compound & case & method & remark & E_vac(with adsorbate) − E_vac(without adsorbate) [eV] \\
\hline
β-Si3N4 (0001) with surface densities of 6.0 nm⁻² for NH2 and 6.0 nm⁻² for NH & adsorbed product of the step N-Si(SiCl3)Cl2* + NH3 → N-Si(SiCl3)Cl(NH2)* + HCl (earlier: Si2Cl6 binds at N-H and loses Cl as HCl; SiCl3 = trichlorosilyl), surface coverage 0.67 nm⁻² & r2SCAN on r2SCAN+rVV10 geometries & the product may have lower forms & 0.84 \\
α-cristobalite SiO2(101) surface with 4.9 single silanol groups per nm² & adsorbed product of the step Ta-O-H* + Hf(NMe2)4 → Ta-O-Hf(NMe2)3* + HNMe2 (earlier: TaCl5 binds at O-H and loses Cl as HCl, then H2O replaces the grafted group's Cl with OH, releasing HCl (four times)), surface coverage 0.61 nm⁻² & r2SCAN on r2SCAN+rVV10 geometries & the product may have lower forms & -0.55 \\